Simulation summary

HSE06 on r²SCAN geometries predicts that the O atom (of those within 4 Å) whose 1s level changes most at an O vacancy (charge 0) in underdense amorphous InGaZnO4 of density 4.75 g/cm³ (remark: such values missed their lab check; a learned potential made the glass; some sites aren't minima in HSE06; some sites include a lasting rearrangement of the glass) has a size of the quadrupole coupling C_Q of ¹⁷O (mean over 32 sites) of 4.79 MHz, a size of the quadrupole coupling C_Q of ¹⁷O (lowest of 32 sites) of 2.76 MHz, a size of the quadrupole coupling C_Q of ¹⁷O (highest of 32 sites) of 6.43 MHz and a scatter (1σ) of the size of the quadrupole coupling C_Q of ¹⁷O (over 32 sites) of 1.00 MHz.
LDA gives the manganese-containing Σ = 7 (321)[-111] symmetrical tilt boundary in body-centred cubic Mo (substituting for Mo, 1.08 solute atoms per nm²) (remark: the functionals differ on the solute's moment) a magnetic moment of the Mn solute of 0.00 μB.
r²SCAN predicts that a Ga atom (bonded to 5 O; 2.86 Å from the defect) at an O vacancy holding two H (charge 0; as two H on metals; the missing O was bonded to 1 In, 1 Ga and 1 Zn; nearest metals Zn at 2.1 Å, Ga at 2.2 Å, In at 2.6 Å, Ga at 2.8 Å and Zn at 3.1 Å) in amorphous oxide with a metal composition of In:Ga:Zn = 1:4:1 (remark: such values missed their lab check; a learned potential made the glass) has a quadrupole coupling C_Q of ⁷¹Ga of -12.1 MHz and a field-gradient asymmetry η of 0.89.
LAK on r²SCAN geometries gives an In atom (with a share of the trapped electrons; neighbours O at 2.15, 2.19, 2.20 and 2.57 Å; nearest metal In at 2.93 Å; 1.46 Å from the defect) at an O vacancy (charge 0; the missing O was bonded to 2 In and 1 Ga; nearest metals In at 1.5 Å, In at 2.0 Å, Ga at 2.1 Å, Ga at 3.2 Å and Zn at 3.4 Å) in amorphous oxide with a metal composition of In:Ga:Zn = 2:1:2 (remark: such values missed their lab check, which had only other elements; a learned potential made the glass; the sign means little, as η is near 1) a quadrupole coupling C_Q of ¹¹⁵In of -254 MHz and a field-gradient asymmetry η of 0.85.
LC-ωPBE-D3(BJ)/SMD//B3LYP-D4 predicts that the Si-H bond cleavage of cluster SiH(CH3)2-H (H-rich SiC or SiCO model) by OH⁻(aq) (3 further explicit waters, etchant at 1 mol/L, associative path) (remark: this method missed its lab check) has a Gibbs energy barrier at 25 °C (largest rise from the reactants or any minimum reached first) of 83.2 kJ/mol and a log10 of the Eyring rate per bond in s⁻¹ (25 °C, 1 mol/L of etchant) of -1.8.
LAK on r²SCAN geometries gives an H atom (neighbours Zn at 1.64 Å (which has 3 O), Zn at 1.65 Å (3 O); nearest O at 2.45 and 2.72 Å) at interstitial H (charge -1; as H on metal; nearest metals Zn at 1.6 Å, Zn at 1.7 Å, In at 3.3 Å, Zn at 3.5 Å and In at 3.6 Å) in In-Zn-O in the amorphous phase (In:Zn at. ratio 1:1) (remark: such values missed their lab check, which had only other elements; a learned potential made the glass; usually not the lowest form at this charge; the sign means little, as η is near 1) a quadrupole coupling C_Q of ²H of 0.051 MHz and a field-gradient asymmetry η of 0.99.
r²SCAN+rVV10 gives the reaction Sn-O + NH3 → Sn-NH2 + H-O of one molecule with one Sn-O bond in amorphous SnO2 network (at one 2.04 Å bond picked for a low product, with the attacked Sn bonded to 6 O, and the leaving O to 2 Sn at an angle of 141° to the bond, before the molecule comes) (remark: a learned potential made the glass) a Bader charge of the attacked Sn of 2.59 e and a Bader charge of the leaving O of -1.24 e.
r²SCAN+rVV10 predicts that a gain peak (mostly the symmetric C-H stretch of CH3 bonded to O) in the infrared difference spectrum (after less before, reacting groups only, field normal to the surface, 20 cm-1 line width) of the step Si-H* + Hf(OMe)4 → Si-Hf(OMe)3* + MeOH on (2×1)-reconstructed Si(100) surface with each dimer atom capped by a single H (1.2 nm² cell) (remark: not checked against measurements; the product may have lower forms) has an infrared intensity gained (per cell, as that of one line of the same height) of 49 km/mol.
r²SCAN predicts that an O atom (bonded to 1 Ga and 2 Zn; 3.65 Å from the defect) at an O vacancy holding two H (charge +2; as one H on metal and a hydroxyl; the missing O was bonded to 1 Ga and 2 Zn; nearest metals Ga at 1.9 Å, Zn at 2.0 Å, Zn at 2.5 Å, Ga at 3.3 Å and Zn at 3.4 Å) in amorphous In-Ga-Zn oxide (In:Ga:Zn = 1:1:2) (remark: such values missed their lab check; a learned potential made the glass) has a quadrupole coupling C_Q of ¹⁷O of -3.32 MHz and a field-gradient asymmetry η of 0.85.
LAK with a full core hole on r²SCAN geometries predicts that an O atom (of a hydroxyl; neighbours Zn at 2.02 Å (which has 4 O), Ga at 2.03 Å (5 O), In at 2.30 Å (6 O); H at 0.971 Å; 0.97 Å from the defect) at interstitial H (charge +1; as a hydroxyl; nearest metals Ga at 2.4 Å, In at 2.5 Å, Ga at 2.5 Å, Zn at 2.6 Å and Ga at 2.9 Å) in amorphous oxide with a metal composition of In:Ga:Zn = 2:2:1 (1 eV broadening, energy scale calibrated to ZnO's measured peak) (remark: such values missed their lab check; a learned potential made the glass) has an onset of the O K-edge absorption (where the cross-section reaches 0.25 Mb) of 534.13 eV, a centroid of the O K-edge absorption (over 528 to 548 eV) of 539.32 eV, a peak energy of the O K-edge absorption (1st of 4 peaks) of 536.4 eV, a peak energy of the O K-edge absorption (2nd of 4 peaks) of 540.2 eV, a peak energy of the O K-edge absorption (3rd of 4 peaks) of 543.5 eV and a peak energy of the O K-edge absorption (4th of 4 peaks) of 547.2 eV.
HSE06 gives a Ge atom (bonded to 1 H at 1.68 Å, 2 Si at 2.35 to 2.36 Å and 1 Ge at 2.41 Å; bonded to the added H; 7.4 Å into the Si0.75Ge0.25 from the interface) at interstitial H (charge +1; 8.1 Å into the Si0.75Ge0.25 from the interface) in a stack of SiO2 on Si0.75Ge0.25(001) biaxially strained to the Si lattice constant (remark: one small model of the interface; the alloy is an ordered stand-in) an intrinsic-atomic-orbital (IAO) charge of Ge (ground state) of 0.16 e.
r²SCAN predicts that the B-Sc pair (B(Al)–Sc(Al)) in aluminium nitride (AlN) (charge +1, Cs symmetry, atom: the defect's B, with 3 N as neighbours) has a single-atom (Einstein) wavenumber (stiffest axis, with all other atoms held) of 881 cm-1, a single-atom (Einstein) wavenumber (middle axis, with all other atoms held) of 814 cm-1 and a single-atom (Einstein) wavenumber (softest axis, with all other atoms held) of 648 cm-1.
PBE0-D3(BJ)/SMD//B3LYP-D4 with no outer waters predicts that the aqueous conversion of [Zr(C2H3O2)(OH)(H2O)5]²⁺ (dodecahedral, singlet, ligand bound by 2 carboxyl O) to [Zr(C2H3O2)(OH)(H2O)4]²⁺ (pentagonal bipyramidal, singlet, ligand bound by 2 carboxyl O) (balanced by liquid water; ligand, in any protonation state: acetate) (remark: not checked against measurements) has a standard Gibbs energy change at 25 °C of -6.3 kJ/mol.
r²SCAN molecular dynamics predicts that one impact of a neutral 25 eV Ar atom on bare Al(111) (incident along the normal, aimed at a point 0.1 Å from the highest Al atom, on a line that passes 0.10 Å from Al at the top and 1.54 Å from Al 2.5 Å below the top, slab at 0 K, depths below the host's highest atom, negative above it) (remark: one trajectory, not a mean) has a distance from the projectile to its nearest atom (at 68.5 fs) of 2.98 Å, a distance from the projectile to its nearest atom (at 111.9 fs) of 3.28 Å, a distance from the projectile to its nearest atom (at 154.7 fs) of 3.45 Å, a distance from the projectile to its nearest atom (at 197.6 fs) of 3.42 Å, a distance from the projectile to its nearest atom (at 256 fs) of 3.85 Å and a distance from the projectile to its nearest atom (at 283.3 fs) of 4.10 Å.
CCSD(T)//ωB97X-D3(BJ) gives the gas-phase ion-pair formation e⁻ + GaMe2(iBu) → GaMe(iBu)⁺ + CH3⁻ + e⁻ (remark: not checked against measurements) a thermochemical threshold energy at 0 K of 8.90 eV.
r²SCAN+rVV10 predicts that a Cl atom (bonded to B; one of 2 alike) of intact adsorbed BCl3 on clean (100) surface of germanium with p(2×2) ordering of buckled dimers (coverage 0.78 per nm²) (remark: partly dissociated, with a bond stretched by over 18%; at best metastable, as a reacted form is lower) has a bond length Cl-B of 1.79 Å and a height above the adsorbate-free surface's top heavy atom of 2.9 Å.